Simulation summary

HSE06 hybrid DFT run on clinopyroxene ZnCaGe2O6 finished: computed bandgap energy = 4.5 eV
r2SCAN meta-GGA run on LaRhP (space group I41md) finished: net spin moment = 0.0 μ_B/atom
isotropic Eliashberg theory in PBEsol run on LaRePO (space group P4/nmm) finished: superconducting Tc within the isotropic approximation to Eliashberg theory = 4.3 K
HSE06 hybrid DFT run on ZnYNaSe3 (space group Cmcm) finished: computed bandgap energy = 3.0 eV
r2SCAN meta-GGA run on fcc germanium finished: ΔHf = 0.6 eV per atom
r2SCAN meta-GGA run on In2SrP2 (space group R-3m) finished: crystallographic density Dx = 4.77 g/cm^3, energy above the convex hull of competing phases = -69 meV atom⁻¹
r²SCAN, averaged at 300 K run on inverse spinel magnesium orthostannate (space group Imma) finished: avg. mh* = 3.15 m_e
r2SCAN meta-GGA run on KB4N4Cl (space group P3m1) finished: net spin moment = 0.0 μ_B/atom
r²SCAN+rVV10 run on cesium stannate (space group Cmcm) finished: ΔEQ(¹¹⁹Sn) = 0.58 mm/s
an independent-particle absorption spectrum (r²SCAN, shifted to HSE06's gap) run on Mo2CF2 (space group P-3m1) (remark: by direct transitions alone, 0.09 eV above the indirect gap) finished: photon energy at which the absorption coefficient reaches 1 μm⁻¹ = 0.91 eV
r2SCAN meta-GGA run on Ba4TlS5 (space group I4/m) finished: net spin moment = 0.0 μ_B/atom
r2SCAN meta-GGA run on LaCo4B4 (space group P42/n) finished: ΔHf = -0.4 eV per atom
r2SCAN meta-GGA run on In2IBr (space group C2/m) finished: crystallographic density Dx = 5.13 g/cm^3, energy above the convex hull of competing phases = 3 meV atom⁻¹, E_coh per atom = 2.50 eV per atom
phonons alone in r²SCAN, at 300 K run on Sc2AsS (space group R-3m) finished: mean free path of conduction electrons at 300 K with the r2SCAN meta-GGA = 7.9 nm
HSE06 hybrid DFT run on CaK2GeCl6 (space group Fm-3m) finished: computed bandgap energy = 4.7 eV
r²SCAN+rVV10 run on Bi7PdNa8Sb2 (space group Cmmm) finished: ΔHf = -0.4 eV per atom
r2SCAN meta-GGA run on Ba3Hf3O12B2 (space group P-62m) finished: volume = 14 Å³/atom
r²SCAN+rVV10 with independent particles and HSE06's gap, where absorption reaches 1 per μm run on NaGe2N3 (space group Cmc2_1) (remark: by direct transitions alone, 0.18 eV above the indirect gap) finished: photon energy at which the absorption coefficient reaches 1 μm⁻¹ = 4.25 eV
r²SCAN+rVV10 run on C2ON2 (space group Cmc2_1) finished: crystallographic density Dx = 2.03 g/cm^3, energy above the convex hull of competing phases = 524 meV atom⁻¹, E_coh per atom = 5.48 eV per atom
r²SCAN+rVV10 with independent particles and HSE06's gap, where absorption reaches 1 per μm run on K4TiSe4 (space group Pnma) (remark: by direct transitions alone, 0.10 eV above the indirect gap) finished: photon energy at which the absorption coefficient reaches 1 μm⁻¹ = 3.27 eV
r²SCAN+rVV10 run on Cu4BaAs2 (space group R-3m) finished: solar absorption efficiency of a flat surface = 56 %, −ε′/ε″ (1550 nm) = 0.00, R(1550 nm) = 41 %, visible light transmission (VLT) at 10 nm film thickness = 28 %, difference in reflectivity between polarization directions at a wavelength of 1550 nm = 22 points, ratio of the second-largest to the largest principal plasma energy = 1
HSE06 hybrid DFT run on SnLiRbO2 (space group C2/m) finished: computed minimum direct band gap = 3.11 eV
BEEF-vdW run on SnCdPt (space group F-43m) finished: volume = 23 Å³/atom
r2SCAN meta-GGA run on ThCa2Te4 (space group Cmmm) finished: computed bandgap energy = 1.8 eV
r²SCAN+rVV10 run on Li3PH5B (space group P1) finished: orientation-averaged dn/dp = 20.61 10⁻³ per GPa, maximum stress-optic constant C = 13.79 per TPa, maximum M2 (longitudinal acoustic mode) = 12.2 10⁻¹⁵ s³/kg, highest value of the Brillouin figure n⁷p²/(ρv) = 471 10⁻⁹ m² s/kg
r2SCAN meta-GGA run on RbAlW2O8 (space group P-3m1) finished: crystallographic density Dx = 5.01 g/cm^3, energy above the convex hull of competing phases = 14 meV atom⁻¹, E_coh per atom = 6.14 eV per atom
r2SCAN meta-GGA run on AcAlCaO4 (space group I4mm) finished: net spin moment = 0.0 μ_B/atom
r2SCAN meta-GGA run on KSb3Te2 (space group P-3m1), gap: HSE06, wavelength: 589, thickness: 30 finished: computed Kane energy EP of the lowest direct interband transition = 2.60 eV
r2SCAN meta-GGA run on Ga3ZnTc5Si6 (space group P1) finished: volume = 13 Å³/atom
r2SCAN meta-GGA run on rocksalt yttrium bismuthide (space group Fm-3m) finished: lowest principal resistivity ρ_min at 300 K (phonon scattering only) = 26.63 μΩ-cm, resistivity anisotropy ρ_max/ρ_min = 1.00, phonon contribution to the resistivity at 77 K (Ziman formula, r2SCAN meta-GGA) = 4.79 μΩ-cm, phonon-limited (1/ρ)(dρ/dT) at T = 300 K from r2SCAN = 0.35 % per K, Drude relaxation time at 300 K (r2SCAN) = 42.9 fs, ħω_p (r²SCAN) = 2.07 eV
optB86b-vdW run on Au3Na2CsP2 (space group R-3m) finished: volume = 24 Å³/atom
rev-vdW-DF2 run on Sb2Se2S (space group R-3m) finished: crystallographic density Dx = 5.51 g/cm^3, energy above the convex hull of competing phases = -2 meV atom⁻¹